When substitutional silicon on the gallium site (Si_Ga) in rhombohedral ZnInGaO4 (zinc indium gallium oxide) (No. 160) (ordered model, charge +1, no free-carrier scattering, 1e20 defects/cm³) is calculated with r2SCAN + T-matrix and Boltzmann transport (remark: this method missed its lab check on dopants that give free carriers; the defect's scattering is probably a little low; the real, disordered material conducts heat much less well), the average inverse relaxation time for phonon-defect scattering at 0.5 THz is 0.0049 ns⁻¹, the average inverse relaxation time for phonon-defect scattering at 1 THz is 0.072 ns⁻¹, the average inverse relaxation time for phonon-defect scattering at 1.5 THz is 0.37 ns⁻¹, the average inverse relaxation time for phonon-defect scattering at 2 THz is 1.4 ns⁻¹, the average inverse relaxation time for phonon-defect scattering at 3 THz is 27 ns⁻¹ and the average inverse relaxation time for phonon-defect scattering at 4 THz is 12 ns⁻¹. When the etch reaction MgCl2(s) + CO(g) → MgCl2(CO)(g) of periodic bulk crystal of MgCl2 (R-3m) is calculated with HSE06-D3(BJ)//r2SCAN+rVV10 (remark: only r2SCAN+rVV10 has a lab check's verdict), the overall reaction energy per atom removed is 2.33 eV. We ran r2SCAN+rVV10 on a surface Mo atom (bonded to 10 Mo, and to Cl and Si of the adsorbate; 0.1 Å above the adsorbate-free surface's top heavy atom) beside the adsorbed product of the step SiH2Cl* → SiH2* + Cl* (earlier: SiH2Cl2 dissociates at its bond to Cl) on pristine molybdenum (110) substrate (coverage 0.89 per nm²) (remark: the product may have lower forms) and found that its smallest bond length d(Mo–Mo) is 2.64 Å, its longest Mo–Mo bond length is 3.22 Å, its Mo–Cl bond length to the adsorbate is 2.51 Å and its Mo–Si bond length to the adsorbate is 2.91 Å. When the isolated neutral F–W diatomic system (lowest electronic state found, classical scattering by the repulsive part of the potential, by centre-of-mass energy) is calculated with scalar-relativistic Hartree-Fock (remark: not checked against measurements), the momentum-transfer cross section at 100 eV is 2.97 Å², the momentum-transfer cross section at 300 eV is 1.83 Å², the momentum-transfer cross section at 1000 eV is 0.973 Å² and the momentum-transfer cross section at 3000 eV is 0.480 Å². When Zn(C2H5)2 adsorbed on Ni(111) is calculated with detailed balance with unit sticking on optB88-vdW//rev-vdW-DF2 (remark: the same calculation in rev-vdW-DF2 missed its lab check on binding energies; some starts fell apart, so it may be short-lived), the log10(k_d/s⁻¹) for desorption at 200 °C is 4.1, the log10(k_d/s⁻¹) for desorption at 300 °C is 6.3 and the log10(k_d/s⁻¹) for desorption at 400 °C is 7.8. When the vacancy-vacancy pair (V_O–V_O) in sinoite (Si2N2O) (charge 0, atom: N with 3 Si at 1.74 to 1.76 Å, 2.6 Å from the defect) is calculated with HSE06 ΔSCF on r2SCAN geometries (remark: such values missed their lab check), the N 1s XPS chemical shift relative to the defect-free host is -0.16 eV. When a vacancy of S beside a vacancy of S in free-standing monolayer PdS2 (pentagonal) is calculated with r2SCAN+rVV10 (remark: such values missed their lab check), the E(+/0) - E_VBM is -0.10 eV, the E_CBM - E(+/0) is 1.54 eV, the position of the +1/0 defect transition level relative to E_vac is -5.86 eV, the E(0/-) - E_VBM is 1.26 eV, the E_CBM - E(0/-) is 0.17 eV and the position of the 0/-1 defect transition level relative to E_vac is -4.49 eV. We ran r2SCAN + T-matrix and Boltzmann transport on substitutional bismuth on the silicon site (Bi_Si) in zinc-blende SiC (charge +1, no free-carrier scattering) (remark: this method missed its lab check on dopants that give free carriers; the defect's scattering is probably a little low) and found that its threshold defect concentration (10% decrease in lattice thermal conductivity κ_lat, 300 K) is 1.5e+18 per cm³ and its threshold defect concentration (50% decrease in lattice thermal conductivity κ_lat, 300 K) is 3.9e+19 per cm³. When Cl atom transfer from adsorbed SiCl3 to the Si-terminated C54-TiSi2(111) surface, leaving SiCl2* is calculated with r2SCAN+rVV10//rev-vdW-DF2 (remark: the same calculation in rev-vdW-DF2 missed its lab check), the activation energy from the adsorbed reactant is 0.22 eV. We ran PBEsol (partly with r2SCAN force constants) + T-matrix and Boltzmann transport on substitutional zirconium on the aluminum site (Zr_Al) in B3 AlP (charge +1, no free-carrier scattering) (remark: the same calculation in r2SCAN missed its lab check on dopants that give free carriers; the defect's scattering is probably a little low; from a small supercell, whose images affect the defect strongly) and found that its k_L (300 K, defect conc. 1e17 cm⁻³) is 82.1 W m⁻¹ K⁻¹, its k_L (300 K, defect conc. 1e18 cm⁻³) is 78.1 W m⁻¹ K⁻¹, its lattice thermal conductivity κ_l (300 K, 1e19 defects/cm³) is 62.8 W m⁻¹ K⁻¹, its lattice thermal conductivity at room temperature for a defect concentration of 1 × 10²⁰ cm⁻³ is 35.9 W m⁻¹ K⁻¹ and its lattice part of the thermal conductivity at room temperature with 1 × 10²¹ defects per cm³ is 13.2 W m⁻¹ K⁻¹. We ran ωB97M-V//ωB97X-D3(BJ) on the initial complex of Al(CH3)2Cl with SiH2Cl2 on the gas-phase ligand-exchange pathway to AlH(CH3)Cl + SiHCl2CH3 (singlet) (remark: not checked against measurements) and found that its relative enthalpy at 298 K (vs. separated reactants) is -32.5 kJ/mol. We ran ωB97M-V/SMD//B3LYP-D4 on HF attack on a Si(NH2)3-CH2SiH3 cluster representing SiCN with Si–C bond rupture in aqueous medium (3 further explicit waters, etchant at 1 mol/L, associative path) (remark: this method missed its lab check) and found that its ΔG of the reactant complex vs. separated reactants (25 °C) is -3.5 kJ/mol, its relative Gibbs energy of TS1 (Si-F formation, 25 °C, separated reactants taken as zero) is 8.7 kJ/mol, its Gibbs energy change from the separated reactants to the first intermediate (adduct) at 25 °C is -42.9 kJ/mol, its relative Gibbs energy of TS2 (Si-O formation and H transfer, 25 °C, separated reactants = 0) is 38.9 kJ/mol, its ΔG(IM2) relative to isolated reactants (adduct, T = 25 °C) is -42.5 kJ/mol and its Gibbs energy of the third transition state relative to the separated reactants (Si-C breaks and H transfer, 25 °C) is 71.7 kJ/mol. When a kink in a close-packed, triangular-microfaceted step of type B bounding the (111) terrace of cubic Rh (No. 225) (unreconstructed, from the vicinal (13 15 7) surface with kinks 9.3 Å apart and terraces 7.7 Å wide, for the Rh atom with 10 neighbours within 3.20 Å) is calculated with PBEsol, the outward relaxation perpendicular to the vicinal surface relative to the bulk-terminated position is 0.02 Å, the average change from bulk in the lengths of bonds to neighboring atoms is -0.1 % and the centre of the occupied d band (ε_d − E_F) is -2.73 eV. When a substitutional chlorine impurity (Cl_Si) in diamond cubic Si (No. 227) (charge +2, spin 1/2, about C2v symmetry, nucleus: Si with 3 Si at 2.31 to 2.32 Å, with the most spin, mean of 2 alike) is calculated with r2SCAN on HSE06 geometries (remark: the isotropic part lacks core polarization), the ²⁹Si isotropic hyperfine coupling constant is -81.9 MHz and the anisotropic ²⁹Si hyperfine constant b (A∥ = a + 2b) is -30.2 MHz. We ran r2SCAN+rVV10 on polar orthorhombic HfO2 whose cation sites are 12.5% Gd and 6.25% Ce, with 3.12% of the O sites vacant to compensate (stress-free, one quasi-random Hf26Gd4Ce2O62 cell) (remark: the polar phase is strongly distorted) and found that its V/N_cation is 34.36 Å3 and its mean polar displacement of the anions from their fluorite sites is 0.160 Å. We ran ωB97M-V//PBE0-D3(BJ) on the gas-phase reaction ZrCp2Cl2 → ZrCp2Cl + Cl (remark: not checked against measurements) and found that its ΔH_rxn at 298 K is 425.7 kJ/mol. We ran RPBE on the I2 stacking fault on (0 0 0 1) with displacement vector 1/3[1 0 -1 0] in hcp Ru (remark: not checked against measurements) and found that its stacking fault energy is 0.593 J/m². When a Si dangling bond (backed by three O) near the interface of SiO2 on Si(110) (4.3 Å into the amorphous SiO2 from interface 2, total charge 0, reaction: Si• + HF → Si-F + H) is calculated with HISS (remark: one path at one site in one model; the released atom ends up bonded, not free; may include a change elsewhere in the stack; not checked against measurements), the saddle-point energy relative to the neutral dangling bond and HF at infinite separation is 0.76 eV and the total-energy change from separated reactants to separated products is -1.12 eV. We ran CCSD(T)//ωB97X-D3(BJ) on the gas-phase dissociative electron attachment e⁻ + CHF2CF2CH2F → CHF2CFCH2F⁻ (as loosely held pieces) + F (parent molecule: 1,1,2,2,3-pentafluoropropane) (remark: not checked against measurements) and found that its thermochemical threshold at 0 K is 2.29 eV. We ran r2SCAN-D4//ωB97X-D3(BJ) on gaseous W(CO)(NH3) (name: ammine(carbonyl)tungsten) (remark: not checked against measurements) and found that its vertical ionization potential is 5.56 eV, its adiabatic ionisation potential (AIP) is 5.58 eV, its vertical electron affinity (VEA) is 0.70 eV and its EA_adiab is 0.91 eV. When an amorphous Al2O3/bixbyite In2O3(001) heterostructure containing a near-interface W_In center with extra H (3.7 Å into the bixbyite In2O3 from interface 1) is calculated with TASK (remark: one site in one model; shallow levels aren't counted; the passivant doesn't stay bonded at the defect), the energetically favored charge state for a Fermi energy at the top of the bixbyite In2O3 valence band is 4 e and the net charge of the most stable defect state when E_F coincides with E_C of bixbyite In2O3 is 1 e. When the Cl-for-O substitution in amorphous In-Zn oxide with 1 In to every 3 Zn is calculated with HSE06 (relaxed in HSE06) (remark: a learned potential made the glass; not checked against measurements), the standard deviation over sites of the reaction energy for filling the O vacancy from ½Cl2 (charge 0 when empty, +1 when filled, Fermi level at the CBM) is 0.63 eV and the standard deviation over sites of the reaction energy for filling the O vacancy from ½Cl2 (charge +2 when empty, +1 when filled, Fermi level at the CBM) is 0.73 eV. We ran r2SCAN-D4//ωB97X-D3(BJ) on the gas-phase dissociation TaO(OMe) → TaO + OCH3 (remark: not checked against measurements) and found that its dissociation energy at 0 K is 4.63 eV. When the gas-phase electron-impact dissociative ionization e + TaO2Br → TaOBr⁺ + O + 2e is calculated with ωB97M-V//ωB97X-D3(BJ) (remark: not checked against measurements), the thermochemical threshold at 0 K is 14.77 eV. When the gas-phase dissociative ionization e⁻ + Me-amd → CH3NCCH3 + NMe⁺ (rearranged) + 2 e⁻ (parent molecule: the neutral radical of the N,N'-dimethylacetamidinato ligand) is calculated with ωB97M-V//ωB97X-D3(BJ) (remark: not checked against measurements), the thermochemical threshold at 0 K is 11.01 eV. We ran harmonic transition-state theory on optB88-vdW//rev-vdW-DF2 on the reaction CHOH* → COH* + H* on Si-terminated TaSi2(10-12) (remark: the same calculation in rev-vdW-DF2 missed its lab check on barriers; the surface itself rearranges) and found that its log10 of the forward rate coefficient in s⁻¹ at 200 °C is 7.2, its log10 of the forward rate coefficient in s⁻¹ at 300 °C is 8.3, its log10 of the forward rate coefficient in s⁻¹ at 400 °C is 9.1 and its common logarithm of the rate constant of the back reaction in s⁻¹ per site, at 300 °C and unit coverages is 7.4. When a vacancy on the As sublattice of zinc-blende BAs (charge +1, no free-carrier scattering) is calculated with PBEsol (partly with r2SCAN force constants) + T-matrix and Boltzmann transport (remark: the same calculation in r2SCAN missed its lab check on dopants that give free carriers; from a small supercell, whose images affect the defect strongly; a lower structure may have been missed; this charge state may not be the stable one), the k_L (300 K, defect conc. 1e17 cm⁻³) is 1210 W m⁻¹ K⁻¹, the k_L (300 K, defect conc. 1e18 cm⁻³) is 928 W m⁻¹ K⁻¹, the lattice thermal conductivity κ_l (300 K, 1e19 defects/cm³) is 341 W m⁻¹ K⁻¹ and the lattice thermal conductivity at room temperature for a defect concentration of 1 × 10²⁰ cm⁻³ is 92.9 W m⁻¹ K⁻¹. When a shorted capacitor of polar (Pca21) Hf0.5Zr0.5O2 (111) between W-ended WN(0001) electrodes (6 cation planes thick, ordered alloy, NiAs-type WN strained to fit the film, abrupt single-domain model, polarization counted from cubic fluorite) is calculated with RPBE on r2SCAN+rVV10 geometries (remark: not checked against measurements), the normal component of the electric field within the film (negative if directed against the polarisation) is 3.9 MV/cm. We ran r2SCAN+rVV10 on polar orthorhombic Hf0.5Zr0.5O2 (space group Pca2₁) ((111) film at +2% biaxial strain, one quasi-random Hf16Zr16O64 cell, uniform polarization reversal with oxygen crossing the cation planes, through Pbcm) (remark: not checked against measurements) and found that its transition-state energy for polarization switching, relative to the initial polar state is 165.7 meV per formula unit, its spontaneous polarization P_s (half the switched charge along c) is 70.8 μC/cm2 and its P_s along the film normal is 40.4 μC/cm2. When solid Cu(C8H5F3NO)2 (C8H5F3NO has SMILES [O-]C(=Cc1ccccn1)C(F)(F)F) (molecular crystal, space group P-1, 2 formula units per primitive cell) is calculated with r2SCAN+rVV10//rev-vdW-DF2 (remark: the same calculation in rev-vdW-DF2 missed its lab check on differences between like compounds), the static energy of sublimation ΔE_sub, phonons and molecular vibrations excluded is 164.9 kJ/mol and the Δ_subH at 298 K is 160.8 kJ/mol. When an O atom (in C5CrO5; bonded to C; one of 4 alike) of reacted Cr(CO)6 (split into C5CrO5 (on Al and Ni) and CO (on Ni)) on bare NiAl(110) (coverage 1.08 per nm²) is calculated with RPBE ΔSCF on r2SCAN+rVV10 geometries (remark: its lab check passed, but had no case like this; other products may be lower), the Fermi-referenced O 1s XPS binding energy calibrated to a single measured peak is 531.87 eV. When a Cl atom (in Cl2Sn; bonded to Sn) of reacted SnCl4 (split into Cl2Sn (on Ru) and 2 × Cl (on Al and Ru)) on bare RuAl(110) (coverage 1.00 per nm²) is calculated with r2SCAN ΔSCF on r2SCAN+rVV10 geometries (remark: not checked against measurements; other products may be lower), the initial-state contribution to the chlorine 2p3/2 chemical shift from chlorine bonded to tin in SnCl4 vapour, corrected by adding the adsorbate-free substrate's work function is -1.17 eV.